* tetragonal (P42/nmc) Hf0.5Zr0.5O2 co-doped with 6.25 at.% Al and 3.12 at.% W (cation basis), stress-free, one quasi-random Zr15Hf14Al2WO64 cell: r2SCAN+rVV10 (remark: the tetragonal cell is distorted, and is tetragonal only on average) CN_eff(Al) 4.0, mean bond length around Al 1.807 Å, CN_eff(Hf) 6.4, mean bond length around Hf 2.124 Å, CN_eff(Zr) 6.4, mean bond length around Zr 2.133 Å
* rock salt Al0.67Sc0.33N with B on 8.33% of the cation sites, stress-free, one quasi-random Al28Sc16B4N48 cell: r2SCAN+rVV10 CN_eff(Al) 5.4, mean bond length around Al 2.045 Å, CN_eff(Sc) 5.6, mean bond length around Sc 2.163 Å, CN_eff(B) 2.9, mean bond length around B 1.504 Å
* wurtzite AlN with Mg on 8.33% of the cation sites and Hf on 8.33% of the cation sites, stress-free, one quasi-random Al40Mg4Hf4N48 cell: r2SCAN+rVV10 CN_eff(Al) 4.0, mean bond length around Al 1.896 Å, CN_eff(Mg) 4.0, mean bond length around Mg 2.053 Å, CN_eff(Hf) 4.0, mean bond length around Hf 2.038 Å
* ZB AlN containing 4.17% magnesium and 2.08% tantalum (cation basis), stress-free, one quasi-random Al45Mg2TaN48 cell: r2SCAN+rVV10 CN_eff(Al) 4.0, mean bond length around Al 1.892 Å, CN_eff(Ta) 4.0, mean bond length around Ta 1.937 Å, CN_eff(Mg) 4.0, mean bond length around Mg 2.031 Å
* layered hexagonal phase of AlN with an indium cation fraction of 16.7%, constrained to stay flat, clamped to the wurtzite phase's (0001) plane at +2% biaxial strain, one quasi-random Al40In8N48 cell: r2SCAN+rVV10 CN_eff(Al) 3.6, mean bond length around Al 1.866 Å, CN_eff(In) 4.3, mean bond length around In 2.091 Å, CN_eff(N) 3.5, mean bond length around N 1.887 Å
* tetragonal (P42/nmc) HfO2 with Al on 12.5% of the cation sites and compensating vacancies on 3.12% of the O sites, with the dopants filling adjacent cation planes in turn, normal to the polar phase's a axis, stress-free, Hf28Al4O62 cell: r2SCAN+rVV10 (remark: the tetragonal cell is distorted, and is tetragonal only on average) CN_eff(Al) 4.4, mean bond length around Al 1.850 Å, CN_eff(Hf) 6.5, mean bond length around Hf 2.124 Å, CN_eff(O) 3.1, mean bond length around O 2.083 Å
* wz-Al0.75Sc0.25N with Zr and compensating vacancies on 6.25% and 2.08% of the cation lattice sites, respectively, (0001) film at -2% biaxial strain, one quasi-random Al32Sc12Zr3N48 cell: r2SCAN+rVV10 CN_eff(Al) 4.0, mean bond length around Al 1.888 Å, CN_eff(Sc) 4.0, mean bond length around Sc 2.064 Å, CN_eff(Zr) 4.4, mean bond length around Zr 2.091 Å
* magnesium and titanium co-doped AlN, rocksalt phase, at 8.33% and 8.33% of the cation sites, respectively, stress-free, one quasi-random Al40Mg4Ti4N48 cell: r2SCAN+rVV10 CN_eff(Al) 6.0, mean bond length around Al 2.028 Å, CN_eff(Ti) 5.9, mean bond length around Ti 2.045 Å, CN_eff(Mg) 6.0, mean bond length around Mg 2.111 Å
* layered hexagonal phase of AlN with an erbium cation fraction of 4.17%, constrained to stay flat, stress-free, one quasi-random Al46Er2N48 cell: r2SCAN+rVV10 CN_eff(Al) 4.6, mean bond length around Al 1.950 Å, CN_eff(Er) 4.9, mean bond length around Er 2.173 Å, CN_eff(N) 4.6, mean bond length around N 1.955 Å
* B1-phase AlN with Yb occupying 25% of cation sites, stress-free, one quasi-random Al36Yb12N48 cell: r2SCAN+rVV10 CN_eff(Al) 5.5, mean bond length around Al 2.061 Å, CN_eff(Yb) 5.8, mean bond length around Yb 2.252 Å, CN_eff(N) 5.3, mean bond length around N 2.095 Å
* wurtzite-type Al0.67Sc0.33N with gallium substituted on 8.33% of the cation sites, stress-free, one quasi-random Al28Sc16Ga4N48 cell: r2SCAN+rVV10 CN_eff(Al) 4.0, mean bond length around Al 1.907 Å, CN_eff(Sc) 4.0, mean bond length around Sc 2.074 Å, CN_eff(Ga) 4.0, mean bond length around Ga 1.959 Å
* zinc blende AlN with Ca on 25% of the cation sites and Si on 25% of the cation sites, stress-free, one quasi-random Al24Ca12Si12N48 cell: r2SCAN+rVV10 CN_eff(Al) 3.7, mean bond length around Al 1.898 Å, CN_eff(Si) 3.7, mean bond length around Si 1.772 Å, CN_eff(Ca) 3.9, mean bond length around Ca 2.246 Å
* 6.25 cat.% Al-doped tetragonal HfO2 (P42/nmc) with 1.56% compensating plus 1.56% uncompensated vacancies on the O sites, stress-free, one quasi-random Hf30Al2O62 cell: r2SCAN+rVV10 (remark: the tetragonal cell is distorted, and is tetragonal only on average) CN_eff(Al) 4.0, mean bond length around Al 1.795 Å, CN_eff(Hf) 6.5, mean bond length around Hf 2.129 Å, CN_eff(O) 3.2, mean bond length around O 2.101 Å
* P21/c Hf0.5Zr0.5O2 with 12.5% of the cations replaced by Al and 12.5% by Nb, stress-free, one quasi-random Hf12Zr12Al4Nb4O64 cell: r2SCAN+rVV10 CN_eff(Al) 5.2, mean bond length around Al 1.922 Å, CN_eff(Hf) 6.6, mean bond length around Hf 2.118 Å, CN_eff(Zr) 6.5, mean bond length around Zr 2.121 Å
* anatase-phase TiO2 with 2 Al substituted for Ti and 1 O atom removed in a cell of 16 formula units, one quasi-random cell, stress-free, space group P1: r2SCAN+rVV10 (remark: not checked against measurements) CN_eff(Al) 5.5, largest deviation of Al from its ideal lattice site 0.19 Å, largest deviation of O from its ideal lattice site 0.34 Å
* zinc blende AlN with B on 12.5% of the cation sites and Y on 12.5% of the cation sites, stress-free, one quasi-random Al36B6Y6N48 cell: r2SCAN+rVV10 CN_eff(Al) 3.9, mean bond length around Al 1.898 Å, CN_eff(Y) 4.0, mean bond length around Y 2.220 Å, CN_eff(B) 3.1, mean bond length around B 1.532 Å